- orthorhombic Ga4 Mg3 Zn1(100) slab (space group Immm), 6.0 Å thin film: r2SCAN meta-GGA surface formation energy 0.64 J m-2
- tetragonal Ir1 Nd1 Si3 (space group I4mm): r2SCAN meta-GGA density of states within about 0.2 eV of the Fermi energy 0.341 states/eV per atom, spin polarization near E<sub>F</sub> 21.47 %, largest atomic spin magnetic moment 2.787 μ_B
- Ba1 Pd1 Sn3, (100) surface slab, about 10 Å thick, with nickel in place of the outermost palladium: DFT-LDA workfunction 3.93 eV
- cubic Cl6 Cs1 Na1 Rb1 Y1 (space group F-43m): GGA-PBEsol Debye temperature derived from elastic moduli 203.7 K
- fergusonite YNbO<sub>4</sub>, substitutional Gd on the Y site, 1/4 substitution: OFR2 total magnetic moment per cell 7 μ_B, largest atomic spin magnetic moment 6.647 μ_B
- LaAuAs (space group P3m1), neutral La vacancy, 27-atom cell, from the pure elements: vdW-DF-C09 (remark: doubtful: it includes the strain energy of another functional's geometry) energy of formation 3.84 eV
- tetragonal Cd3 Se4 Sn1 (space group I-42m), substitutional Li on the Sn site, 1/4 substitution: GGA-PBEsol (remark: doubtful: the moment doesn't fit the electron count, so bands are partly filled on this k-mesh) total magnetic moment per cell 0.509 μ_B, largest atomic spin magnetic moment 0.047 μ_B
- orthorhombic B6 Ni3 Y2 (space group Cmmm): r2SCAN meta-GGA formation energy from the elements -0.61 eV/atom
- tetragonal As1 S1 U1(100) slab (space group P4/nmm), 7.6 Å thin film: GGA-PBEsol workfunction 4.01 eV
- hexagonal In1 Pd2 Ti1(11-20) slab (space group P6<sub>3</sub>/mmc), 8.7 Å thin film: r2SCAN meta-GGA surface formation energy 1.58 J m-2
- trigonal O6 Sn1 Sr1 Te1 (space group P312): HSE06 hybrid DFT computed VBM–CBM gap 4.68 eV
- trigonal Au3 Cu1 In2 Sn6 (space group P-3m1): GGA-PBEsol (remark: without LO-TO splitting) highest Γ-point phonon frequency 156 cm⁻¹
- cubic Al8 Cu3 Ru1 (space group Pm-3m), neutral Al-on-Cu antisite defect, calculated in a cell of 24 atoms: GGA-PBEsol density of states within about 0.4 eV of the Fermi energy 0.389 states/eV per atom
- tetragonal Hf2 Mg1 Zr1(110) slab (space group P4mm), 6.6 Å thin film: SCAN+rVV10 computed VBM–CBM gap 0.00 eV
- CaPd2Au4 (space group I4/mmm), (101) surface, 8.4 Å film: rev-vdW-DF2 computed VBM–CBM gap 0.00 eV
- tetragonal Co1 Mn1 Pd6 (space group P4/mmm), neutral Pd vacancy (next to 4 Mn and 8 Pd), pure-element reservoirs, 32-atom supercell: PET-OMat-S (machine-learned potential) energy of formation 1.51 eV